Calculated properties

compound & symmetry & system & functional & remark & result \\
\hline
zinc blende carborundum & - & Ga$_{C}$ & HSE & not checked against measurements & emission linewidth at 300 K for hole capture by the -1 charge state 0.41 eV \\
HfZrO$_4$ (hafnium zirconate) & No. 4 & S$_{O}$, ordered alloy structure, 2a position with a local environment of 2 Zr, 1 Hf and 1 O, site–neighbour distances averaging 2.21 Å & DD-RSH-CAM & a charge may not be stable & emission linewidth at 300 K for hole capture by the -1 charge state 0.56 eV \\
ZnSe (zinc(II) selenide) & - & Cr$_{Zn}$ & DD-RSH-CAM & this method missed its lab check on levels & FWHM at 300 K of the luminescence from electron capture by a centre of charge +1 0.36 eV \\
Si$_2$CN$_4$ (silicon carbodiimide nitride) & No. 41 & Al$_{Si}$ & DD-RSH-CAM & a lower state may be missing; this method missed its lab check on levels & FWHM at 300 K of the luminescence from electron capture by a centre of charge 0 0.62 eV \\